(111) face of Si with one Si–H bond per top-layer atom, ordered monolayer of the alkene C8H8 (Si-H* + R-CH=CH2 → Si-CH2CH2R*, R = phenyl), 3.13 molecules/nm², 2 per cell by BEEF-vdW on rev-vdW-DF2 geometries (remark: not checked against measurements) → grafting energy per molecule from the vapour onto the ungrafted surface (favourable when negative) -1.36 eV
adsorbate-free Cu(111) surface, ordered monolayer of the thiol C10H5F17S (R-SH → RS* + ½ H2, R = 1H,1H,2H,2H-perfluorodecyl), 2.6 molecules/nm², 1 per cell by r2SCAN+rVV10 on rev-vdW-DF2 geometries (remark: not checked against measurements; without the metal adatoms that real thiolates bind) → grafting energy per molecule from the vapour onto the ungrafted surface (favourable when negative) -1.93 eV